First-principles data

r2SCAN on HSE06 geometries run on 4H-carborundum in P63mc, complex formed by a P-for-C substitution and an interstitial H atom, 4H polytype, charge +1, spin 1/2, on the hexagonal site of C, about Cs symmetry, nucleus: Si with 4 C at 1.87 to 1.89 Å, 4.08 Å from the atom with the most spin, mean of 2 alike (remark: this charge is never the stable one) finished: spin-up minus spin-down electron count in the atom's Voronoi cell = 0.009 electrons
r2SCAN on HSE06 geometries run on monoclinic hafnium(IV) oxide in P21/c, complex formed by a Sn-for-Hf substitution and an O vacancy, charge -1, spin 1/2, on the O site with 3 Hf at a mean 2.08 Å, about C1 symmetry, nucleus: Hf with 6 O at 2.03 to 2.19 Å, 3.4 Å from the atom with the most spin finished: spin-up minus spin-down electron count in the atom's Voronoi cell = 0.102 electrons
r2SCAN on HSE06 geometries run on zinc blende SiGe, germanium–silicon divacancy, an ordered alloy, charge +1, spin 1/2, about Cs symmetry, nucleus: Si with 4 Ge at 2.40 Å, 11.74 Å from the atom with the most spin finished: spin-up minus spin-down electron count in the atom's Voronoi cell = 0.010 electrons
r2SCAN on HSE06 geometries run on elemental silicon (Si), interstitial Zr atom, charge +1, spin 3/2, about Td symmetry, nucleus: Si with 4 Si at 2.35 to 2.36 Å, 6.1 Å from the atom with the most spin, mean of 24 alike finished: spin-up minus spin-down electron count in the atom's Voronoi cell = 0.011 electrons
DD-PBE0 on HSE06 geometries run on InGaZnO4 in P2/m, Sn on Ga's site next to interstitial O, Ga and Zn ordered in rows, charge 0, spin 1/2, about C1 symmetry, nucleus: Sn with 6 O at 2.00 to 2.21 Å, part of the defect, 3.9 Å from the atom with the most spin (remark: this charge is never the stable one) finished: spin-up minus spin-down electron count in the atom's Voronoi cell = 0.001 electrons
HSE06 run on β-trisilicon tetranitride in P63/m, As-for-N substitution, charge -3, spin 1/2, on the N site with 3 Si at a mean 1.74 Å, about C1 symmetry, nucleus: Si with 4 N at 1.71 to 1.75 Å, 5.29 Å from the atom with the most spin (remark: this charge is never the stable one) finished: spin-up minus spin-down electron count in the atom's Voronoi cell = 0.004 electrons, l = 0 projected spin population in the atom's PAW sphere = 0.002 electrons, p-orbital spin population in the atom's PAW sphere = 0.001 electrons, d contribution to the site's PAW-sphere spin magnetisation = 0.001 electrons
HSE06 run on Si2N2O in Cmc21, P on Si's site next to interstitial H, charge +1, spin 1/2, about C1 symmetry, nucleus: Si with 1 O at 1.61 Å and 3 N at 1.71 to 1.78 Å, 2.88 Å from the atom with the most spin (remark: this charge is never the stable one) finished: spin-up minus spin-down electron count in the atom's Voronoi cell = -0.001 electrons, p-orbital spin population in the atom's PAW sphere = -0.001 electrons
PBEsol on HSE06 geometries run on alpha-quartz silicon(IV) oxide in P3221, complex formed by an Al-for-Si substitution and a C-for-Si substitution, charge +1, spin 1, about C1 symmetry, nucleus: Si with 4 O at 1.59 to 1.68 Å, 4.41 Å from the atom with the most spin finished: spin-up minus spin-down electron count in the atom's Voronoi cell = -0.006 electrons
r2SCAN on HSE06 geometries run on hexagonal La2O3 in P-3m1, N on O's site next to a vacancy of La, charge +1, spin 1/2, on the O site with 4 La at a mean 2.39 Å, about C1 symmetry, nucleus: La with 6 O at 2.34 to 2.56 Å and 1 N at 3.26 Å, 3.26 Å from the atom with the most spin finished: spin-up minus spin-down electron count in the atom's Voronoi cell = 0.004 electrons
PBEsol on HSE06 geometries run on zinc-blende GaP in F-43m, vacancy of Ga next to a vacancy of P, charge +1, spin 1/2, about Cs symmetry, nucleus: Ga with 4 P at 2.31 to 2.41 Å, 4.48 Å from the atom with the most spin, mean of 2 alike finished: spin-up minus spin-down electron count in the atom's Voronoi cell = 0.000 electrons
r2SCAN on HSE06 geometries run on aluminium nitride (AlN), C-for-N substitution, charge +1, spin 1, about C1 symmetry, nucleus: Al with 3 N at 1.86 to 1.89 Å and 1 C at 1.97 Å, 1.97 Å from the atom with the most spin finished: spin-up minus spin-down electron count in the atom's Voronoi cell = 0.002 electrons
HSE06 run on monoclinic zirconium(IV) oxide in P21/c, Zr interstitial, charge +3, spin 1/2, about C1 symmetry, nucleus: Zr with 7 O at 2.01 to 2.26 Å, 2.96 Å from the atom with the most spin finished: spin-up minus spin-down electron count in the atom's Voronoi cell = 0.025 electrons, l = 0 projected spin population in the atom's PAW sphere = 0.002 electrons, d contribution to the site's PAW-sphere spin magnetisation = 0.017 electrons
DD-PBE0 on HSE06 geometries run on indium monophosphide (InP), In vacancy, charge 0, spin 1/2, about Cs symmetry, nucleus: P with 3 P at 2.25 Å, part of the defect, 5.2 Å from the atom with the most spin (remark: a lower, rearranged state exists; the state is in doubt) finished: spin-up minus spin-down electron count in the atom's Voronoi cell = 0.001 electrons
DD-PBE0 on HSE06 geometries run on hafnium(IV) silicate (HfSiO4) in I41/amd, complex formed by a Hf vacancy and an interstitial H atom, charge 0, spin 1/2, about C1 symmetry, nucleus: Hf with 8 O at 2.11 to 2.26 Å, 4.59 Å from the atom with the most spin (remark: this charge is never the stable one) finished: spin-up minus spin-down electron count in the atom's Voronoi cell = -0.001 electrons
r2SCAN on HSE06 geometries run on gallium monoarsenide (GaAs), As vacancy, charge 0, spin 1/2, about Cs symmetry, nucleus: Ga with 3 As at 2.48 to 2.49 Å, with the most spin (remark: this charge is never the stable one) finished: spin-up minus spin-down electron count in the atom's Voronoi cell = 0.397 electrons
HSE06 run on wurtzite GaN in P63mc, Fe on Ga's site, charge -1, spin 2, about Cs symmetry, nucleus: Fe with 4 N at 2.03 to 2.06 Å, part of the defect and with the most spin finished: spin-up minus spin-down electron count in the atom's Voronoi cell = 3.642 electrons, l = 0 projected spin population in the atom's PAW sphere = 0.022 electrons, p-orbital spin population in the atom's PAW sphere = 0.065 electrons, d contribution to the site's PAW-sphere spin magnetisation = 3.444 electrons